Calculated properties

| compound | case | theory | remark | result |
|---|---|---|---|---|
| interstitial H in amorphous In-Ga-Zn oxide (In:Ga:Zn = 3:1:1) | 168-atom sample no. 4 | HSE06 + transition-state theory with r2SCAN prefactors | a learned potential made the glass; the activation energy is too high, to judge by measurements | log10 of the defect's diffusivity in cm²/s (charge +1, at 100 °C) -16.6; log10 of the defect's diffusivity in cm²/s (charge +1, at 200 °C) -13.6; log10 of the defect's diffusivity in cm²/s (charge +1, at 300 °C) -11.6; log10 of the defect's diffusivity in cm²/s (charge +1, at 400 °C) -10.2 |
| an O vacancy in amorphous InGaZnO4 of low density (4.75 g/cm³) | mean over samples | HSE06 (relaxed in HSE06) + transition-state theory with r2SCAN prefactors | a learned potential made the glass; not checked against measurements | log10 of the defect's diffusivity in cm²/s (charge +2, at 100 °C) -22.9; log10 of the defect's diffusivity in cm²/s (charge +2, at 200 °C) -18.3; log10 of the defect's diffusivity in cm²/s (charge +2, at 300 °C) -15.4; log10 of the defect's diffusivity in cm²/s (charge +2, at 400 °C) -13.3 |
| H interstitial in 2:1:2 (In:Ga:Zn) amorphous In-Ga-Zn oxide | 161-atom sample no. 4 | HSE06 + transition-state theory with r2SCAN prefactors | a learned potential made the glass; the activation energy is too high, to judge by measurements; corrected for the glass's own relaxation | log10 of the defect's diffusivity in cm²/s (charge +1, at 100 °C) -17.6; log10 of the defect's diffusivity in cm²/s (charge +1, at 200 °C) -14.2; log10 of the defect's diffusivity in cm²/s (charge +1, at 300 °C) -12.0; log10 of the defect's diffusivity in cm²/s (charge +1, at 400 °C) -10.5 |
| interstitial H in amorphous Ga-Zn-O with an Ga/Zn atomic ratio of 1/1 | 162-atom sample no. 1 | HISS + transition-state theory with r2SCAN prefactors | a learned potential made the glass; the activation energy is too high, to judge by measurements | log10 of the defect's diffusivity in cm²/s (charge +1, at 100 °C) -20.6; log10 of the defect's diffusivity in cm²/s (charge +1, at 200 °C) -16.4; log10 of the defect's diffusivity in cm²/s (charge +1, at 300 °C) -13.6; log10 of the defect's diffusivity in cm²/s (charge +1, at 400 °C) -11.6 |
| interstitial H in amorphous Ga2O3 | 180-atom sample no. 8 | HSE06 (relaxed in HSE06) + transition-state theory with r2SCAN prefactors | a learned potential made the glass; the activation energy is too high, to judge by measurements | log10 of the defect's diffusivity in cm²/s (at 100 °C, Fermi level at the conduction band minimum, with trapping at charge -1) -19.1; log10 of the defect's diffusivity in cm²/s (at 200 °C, Fermi level at the conduction band minimum, with trapping at charge -1) -15.5; log10 of the defect's diffusivity in cm²/s (at 300 °C, Fermi level at the conduction band minimum, with trapping at charge -1) -13.1; log10 of the defect's diffusivity in cm²/s (at 400 °C, Fermi level at the conduction band minimum, with trapping at charge -1) -11.4 |
| oxygen vacancy in amorphous indium–zinc oxide (In:Zn atomic ratio 1:1) | 162-atom sample no. 3 | HSE06 (relaxed in HSE06) + transition-state theory with r2SCAN prefactors | a learned potential made the glass; not checked against measurements | log10 of the defect's diffusivity in cm²/s (charge +2, at 100 °C) -15.5; log10 of the defect's diffusivity in cm²/s (charge +2, at 200 °C) -12.9; log10 of the defect's diffusivity in cm²/s (charge +2, at 300 °C) -11.2; log10 of the defect's diffusivity in cm²/s (charge +2, at 400 °C) -10.1 |
| H interstitial in 3:2:1 (In:Ga:Zn) amorphous In-Ga-Zn oxide | 174-atom sample no. 2 | r2SCAN + transition-state theory | a learned potential made the glass; the activation energy is too high, to judge by measurements | log10 of the defect's diffusivity in cm²/s (charge +1, at 100 °C) -15.8; log10 of the defect's diffusivity in cm²/s (charge +1, at 200 °C) -12.8; log10 of the defect's diffusivity in cm²/s (charge +1, at 300 °C) -10.9; log10 of the defect's diffusivity in cm²/s (charge +1, at 400 °C) -9.6 |
| interstitial H in amorphous In-Ga-Zn oxide (In:Ga:Zn = 1:4:1) | 174-atom sample no. 2 | HISS + transition-state theory with r2SCAN prefactors | a learned potential made the glass; the activation energy is too high, to judge by measurements | log10 of the defect's diffusivity in cm²/s (at 100 °C, Fermi level at the conduction band minimum, with trapping at charge -1) -25.9; log10 of the defect's diffusivity in cm²/s (at 200 °C, Fermi level at the conduction band minimum, with trapping at charge -1) -20.7; log10 of the defect's diffusivity in cm²/s (at 300 °C, Fermi level at the conduction band minimum, with trapping at charge -1) -17.2; log10 of the defect's diffusivity in cm²/s (at 400 °C, Fermi level at the conduction band minimum, with trapping at charge -1) -14.8 |
| O-vacancy defect in a-In-Ga-Zn-O of metal composition In:Ga:Zn = 2:1:1 (atomic) | 171-atom sample no. 7 | HISS + transition-state theory with r2SCAN prefactors | a learned potential made the glass; not checked against measurements; the highest saddle's energy is only estimated; corrected for the glass's own relaxation | log10 of the defect's diffusivity in cm²/s (charge +2, at 100 °C) -19.7; log10 of the defect's diffusivity in cm²/s (charge +2, at 200 °C) -15.8; log10 of the defect's diffusivity in cm²/s (charge +2, at 300 °C) -13.3; log10 of the defect's diffusivity in cm²/s (charge +2, at 400 °C) -11.6 |
| H interstitial in 1:3:2 (In:Ga:Zn) amorphous In-Ga-Zn oxide | 168-atom sample no. 1 | HISS + transition-state theory with r2SCAN prefactors | a learned potential made the glass; the activation energy is too high, to judge by measurements; the highest saddle's energy is only estimated | log10 of the defect's diffusivity in cm²/s (charge +1, at 100 °C) -20.7; log10 of the defect's diffusivity in cm²/s (charge +1, at 200 °C) -16.5; log10 of the defect's diffusivity in cm²/s (charge +1, at 300 °C) -13.8; log10 of the defect's diffusivity in cm²/s (charge +1, at 400 °C) -11.9 |
| oxygen vacancy in amorphous indium–gallium oxide (In:Ga atomic ratio 3:1) | 180-atom sample no. 7 | HSE06 + transition-state theory with r2SCAN prefactors | a learned potential made the glass; not checked against measurements | log10 of the defect's diffusivity in cm²/s (charge +2, at 100 °C) -23.6; log10 of the defect's diffusivity in cm²/s (charge +2, at 200 °C) -19.3; log10 of the defect's diffusivity in cm²/s (charge +2, at 300 °C) -16.6; log10 of the defect's diffusivity in cm²/s (charge +2, at 400 °C) -14.6 |
| oxygen vacancy in amorphous gallium–zinc oxide (Ga:Zn atomic ratio 1:2) | mean over samples | r2SCAN + transition-state theory | a learned potential made the glass; not checked against measurements | log10 of the defect's diffusivity in cm²/s (at 100 °C, Fermi level at the conduction band minimum, with trapping at charge 0) -21.4; log10 of the defect's diffusivity in cm²/s (at 200 °C, Fermi level at the conduction band minimum, with trapping at charge 0) -17.0; log10 of the defect's diffusivity in cm²/s (at 300 °C, Fermi level at the conduction band minimum, with trapping at charge 0) -14.2; log10 of the defect's diffusivity in cm²/s (at 400 °C, Fermi level at the conduction band minimum, with trapping at charge 0) -12.2 |